Calculated properties

Calculations on Ag(111) [Fm-3m] on SrO2(001) [I4/mmm] with r²SCAN+rVV10 yield a closest atomic contact across the interface of 2.18 Å and a dipole-induced potential shift at the interface of -0.209 eV.

Calculations on Zr5Ge3(10-10) [P63/mcm] on LaGaO3(100) [Pnma] with r²SCAN+rVV10 yield a closest atomic contact across the interface of 2.11 Å and a dipole-induced potential shift at the interface of 0.0428 eV.

Calculations on SrSn(010) [Cmcm] on BaMgF4(010) [Cmc21] with r²SCAN+rVV10 yield a closest atomic contact across the interface of 2.51 Å and a dipole-induced potential shift at the interface of 0.425 eV.

Calculations on C(110) [Fd-3m] on ZrO2(100) [Pca21], fit 4 with r²SCAN+rVV10 yield a closest atomic contact across the interface of 1.40 Å.